A (0 1 0)-oriented surface of orthorhombic cobalt diselenide (17.2 Å film) was studied in BEEF-vdW, where its vacuum work function equals 5.42 eV. Within r²SCAN, a (010) film of Ni2GaP (about 8 Å thick (on the ordered crystal's own axes)) is found to have a vacuum work function of 4.87 eV. Within r²SCAN, a (101)-cut slab of Ti₂WSi₂ (about 11 Å thick (on the ordered crystal's own axes), with Hf for the outermost Ti) is found to have a vacuum work function of 3.73 eV. Within rMS-RPBEl, a neutral Mo monovacancy (VMo) in a sheet of NbMoSe₄ (36-atom cell) is found to have a vacuum work function of 5.35 eV. Within GGA-PBEsol, a (0 0 1)-oriented surface of Au₅Ag₂ in C2/c, #15 (14.9 Å film) is found to have a vacuum work function of 4.81 eV. A (112̄0)-oriented surface of ScAl₂ in P6/mmm, #191 (8.9 Å film) was studied in DFT-LDA, where its vacuum work function equals 4.04 eV. The (11-20) surface of Ba2PtNi in R3m (6.5 Å film) was studied in r²SCAN (remark: doubtful), where its vacuum work function equals 2.39 eV. Within HSE, the (001) surface of CrAg8 in I4/mmm (6.1 Å film) is found to have a vacuum work function of 4.11 eV. Within PBEsol+D3(BJ), the (110) surface of In2Te in C2/m (12.4 Å film) is found to have a vacuum work function of 4.22 eV. Within HSE, the (11-20) surface of ScMoO2 in R-3m (7.6 Å film) (remark: doubtful: a missing or small moment may come from starting with too little spin, or none) is found to have a vacuum work function of 1.75 eV. Within HSE, a (0 0 1)-oriented surface of Sc₂W₂C₃ in C2/m, #12 (15.5 Å film) is found to have a vacuum work function of 4.42 eV. A (0 1 0)-oriented surface of BaGa₂Ge₂ in Cmcm, #63 (10.7 Å film) was studied in GGA-PBEsol, where its vacuum work function equals 3.55 eV. Within GGA-PBEsol, a (1 0 1)-oriented surface of Ca₅Mg₄Y in P4/mmm, #123 (7.6 Å film) (remark: doubtful: the cells may differ in a second way, such as a distortion that only some of them made, so their differences needn't come from the stated change) is found to have a vacuum work function of 2.93 eV. Within GGA-PBEsol, the (11-20) surface of ZrAuGa in P63mc (6.5 Å film) is found to have a vacuum work function of 4.60 eV. A (0 0 1)-oriented surface of LaNiGe₂ in Cmcm, #63 (4.2 Å film) was studied in DFT-LDA, where its vacuum work function equals 3.87 eV. Within r²SCAN, a (1 1 0)-oriented surface of InAl₅ in P4/mmm, #123 (10.4 Å film) is found to have a vacuum work function of 4.22 eV. Within HISS, a (101̄0)-oriented surface of AuBi₂Sb in R3̄m, #166 (3.7 Å film) is found to have a vacuum work function of 4.51 eV. Within HSE, a (1 0 0)-oriented surface of Rh₂AgGa₂ in P4/mbm, #127 (10.6 Å film) (remark: doubtful) is found to have a vacuum work function of 4.35 eV. A (0 1 0)-oriented surface of barium disilicide (BaSi₂) in C2/m, #12 (10.4 Å film) was studied in GGA-PBEsol, where its vacuum work function equals 3.28 eV. A (0 1 0)-oriented surface of La₂PtSi₂ in C2/m, #12 (6.4 Å film) was studied in GGA-PBEsol, where its vacuum work function equals 3.45 eV. Within HSEsol, a (3 1 1)-oriented surface of gamma′-trinickel aluminide (4.2 Å film) (remark: doubtful) is found to have a vacuum work function of 4.45 eV. A (0 1 0)-oriented surface of Rb₂ZnGe in Cmcm, #63 (19.6 Å film) was studied in HSE03, where its vacuum work function equals 2.71 eV. Within SCAN+rVV10, a (1 1 0)-oriented surface of Zr₃Te in P4/mmm, #123 (7.8 Å film) is found to have a vacuum work function of 3.82 eV. Within GGA-PBEsol, a (1 1 0)-oriented surface of RuPdGa₂ in Fm3̄m, #225 (4.3 Å film) is found to have a vacuum work function of 4.72 eV. Within r²SCAN+rVV10, a two-dimensional (2D) nanosheet of CoRe₂O₈ in P3̄m1, #164 (1 layer) is found to have a vacuum work function of 6.72 eV. A (101̄0)-oriented surface of Ni₃Sn in P6₃/mmc, #194 (13.6 Å film) was studied in GGA-PBEsol, where its vacuum work function equals 4.51 eV. A (1 0 0)-oriented surface of LuCuAs₂ in P4/nmm, #129 (9.5 Å film) was studied in rev-vdW-DF2, where its vacuum work function equals 4.64 eV. A (1 0 1)-oriented surface of Ca₄La₂As₃O₂ in I4/mmm, #139 (4.4 Å film) was studied in r²SCAN, where its vacuum work function equals 2.35 eV. Within r²SCAN, the (001) surface of Au3CuIn in P21/c (8.3 Å film) is found to have a vacuum work function of 4.52 eV. A (101̄0)-oriented surface of D019 MoIr₃ (14.2 Å film) was studied in r²SCAN+SOC, where its vacuum work function equals 4.93 eV. A (1 1 0)-oriented surface of Sc₅Ru₄In in P4/mmm, #123 (6.8 Å film) was studied in r²SCAN+D3(BJ)-ATM, where its vacuum work function equals 4.20 eV. Within mBEEF, a (010) film of InPd4Sb3 (about 11 Å thick (on the ordered crystal's own axes)) (remark: doubtful: the cells may differ in a second way, such as a distortion that only some of them made, so their differences needn't come from the stated change) is found to have a vacuum work function of 4.97 eV.